Formula, Method, Result
"negatively charged NV center in cubic SiC strained by (+2%, +2%, +2%) with ¹³C and ²⁹Si abundances of 0.53% and 10%", VASP (HSE06) and PyCCE, Fermi contact interaction for carbon-13 at C1 47.3 MHz; average number of nuclear-spin memories per center 0.972; spin dephasing time T_2* 1.59 µs
"NV⁻ center in diamond with 3.5% ¹³C under (0, 0, +1)% strain", "Our DFT code (PBE, 216 sites) and PyCCE", Fermi contact interaction for carbon-13 at C1 119 MHz; average number of nuclear-spin memories per center 1.24; spin dephasing time T_2* 0.447 µs; T_2^Hahn 0.290 ms
"VV⁰ in 3C-SiC at (+1.5, +1.5, 0)% strain, 2.2% ¹³C and 0.8% ²⁹Si", "Our DFT code (PBE, 216 sites) and PyCCE", Fermi contact interaction for carbon-13 at C1 48.9 MHz; average number of nuclear-spin memories per center 0.425; spin dephasing time T_2* 1.81 µs